Computed values

monoclinic (P21/c) Hf0.5Zr0.5O2 with Y on 6.25% of the cation sites, compensating vacancies on 1.56% of the O sites and uncompensated vacancies on 1.56% of the O sites, stress-free, one quasi-random Hf15Zr15Y2O62 cell
functional: r2SCAN+rVV10
remark: not checked against measurements; a structure wasn't relaxed in its final electronic state
relative energy (polar Pca2_1 phase = 0): -23.8 meV per formula unit

reaction RuF3(NH2)(g) + e⁻ → RuF2(NH2)⁺(g) + F(g) + 2e⁻
functional: r2SCAN-D4//ωB97X-D3(BJ)
remark: not checked against measurements; a ground state's spin is unsure
thermochemical threshold Eth(0 K): 12.53 eV

PtAl (P213)
functional: PBEsol + non-self-consistent spin-orbit coupling on rescaled r2SCAN geometries
remark: not checked against measurements
ballistic conductance per cross-sectional area of the bulk crystal for [1-21] transport at 300 K: 0.201 ×10¹⁵ S/m²

CoAl (Pm-3m), in tension along [111], other stresses relaxed
functional: r2SCAN
remark: run without spin, though a magnetic state lies lower at the highest stress
transverse strain ε⊥ orthogonal to [1-10] and the load under an applied tensile strain of 1%: -0.2 %
transverse strain ε⊥ orthogonal to [1-10] and the load under an applied tensile strain of 2.5%: -0.4 %
transverse strain ε⊥ orthogonal to [1-10] and the load under an applied tensile strain of 5%: -0.9 %
transverse strain ε⊥ orthogonal to [1-10] and the load under an applied tensile strain of 7.5%: -1.3 %
transverse strain ε⊥ orthogonal to [1-10] and the load under an applied tensile strain of 10%: -1.8 %
transverse strain ε⊥ orthogonal to [1-10] and the load under an applied tensile strain of 12.5%: -2.2 %

the gas-phase ion-pair formation e⁻ + YCl2(SMe) → YCl2⁺ + SMe⁻ + e⁻
functional: CCSD(T)//ωB97X-D3(BJ)
remark: not checked against measurements
thermochemical threshold Eth(0 K): 8.61 eV

interstitial H near the a-HfO2/a-SiO2 interface, host a-SiO2, depth from interface 2: 0.4 Å, bonded neighbors: 1 O at q = +1, 1 Si at q = -1
functional: r2SCAN
remark: one site in one model; the H stays a proton, with its electrons on the stack's own atoms; not converged with the cell's size; its depth differs with its charge; the same calculation in HSE06 missed its lab check
Hubbard U of the defect level, U_eff, with q = 0 as the middle charge state: -2.86 eV

polar orthorhombic (Pca21) HfO2 with Zr on 50% of the cation sites, stress-free, one quasi-random Hf16Zr16O64 cell
functional: r2SCAN
remark: not checked against measurements
Hill bulk modulus, BH: 214 GPa
G_VRH: 113 GPa

InGaZnO4 (amorphous, low density, 5.53 g/cm³), sample 8, generated by quenching, no defect introduced
functional: LAK ΔSCF on r2SCAN geometries
remark: such values missed their lab check; a learned potential made the glass
change in mean BE(O 1s) − mean BE(In 3d) vs. crystalline In2O3: 0.23 eV
shift in the mean binding-energy separation (O 1s minus Ga 2p) with respect to crystalline β-Ga2O3: -0.28 eV
change in mean BE(O 1s) − mean BE(Zn 2p) vs. crystalline ZnO: -0.15 eV

interface between two Si-terminated fluorite CoSi2(111) slabs with 8.2 interfacial C atoms per nm², stack given from the bottom upwards, close-packed rows parallel, two leads in alignment
functional: LAK + Landauer transport
remark: the same calculation in r2SCAN missed its lab check on sharp joins of pure metals; an idealized interface
resistance-area product: 1.04 fΩ m²
average reflection probability R: 46.0 %
areal Landauer conductance: 0.4431 ×10¹⁵ S/m²

Si-decorated Σ7(321)/[-111] STGB in fcc-Ir, substitutional at Ir site, 1.21 solute atoms/nm²
functional: r2SCAN + Landauer transport
remark: this method missed its lab check on pure metals' clean boundaries; may not be converged
solute-induced increase in specific grain boundary resistance: -0.054 fΩ m²
resistance-area product: 0.701 fΩ m²
average reflection probability R: 58.4 %
areal Landauer conductance: 0.8335 ×10¹⁵ S/m²

Al (Fm-3m), isotropic in-plane tensile strain, (100) orientation, out-of-plane lattice spacing optimized
functional: RPBE
average biaxial true stress at 0.8% equibiaxial strain: 0.78 GPa
average biaxial true stress at 2% equibiaxial strain: 1.83 GPa
average biaxial true stress at 4% equibiaxial strain: 3.31 GPa
average biaxial true stress at 6% equibiaxial strain: 4.67 GPa
average biaxial true stress at 8% equibiaxial strain: 5.80 GPa
average biaxial true stress at 8.7% equibiaxial strain: 5.94 GPa

amorphous In-Zn oxide (In:Zn = 1:3), In atom (bonded to 6 O; 3.18 Å from the defect) at an O vacancy holding one H (charge -1; as H on metal; the missing O was bonded to 1 In and 3 Zn; nearest metals Zn at 1.5 Å, Zn at 1.7 Å, Zn at 1.8 Å, Zn at 2.6 Å and Zn at 2.9 Å)
functional: r2SCAN
remark: not checked against measurements; a learned potential made the glass; metals trap two of the electrons, and in HSE06 such forms are almost never as stable as charge +1; without the cell's charged background, about 0.2 eV higher per unit of positive charge; with the core hole its sign may differ
In 1s binding energy shift in the initial-state approximation, relative to the In mean in the pristine film: -0.21 eV
initial-state ΔBE(In 1s) vs. the same atom without the defect: -0.10 eV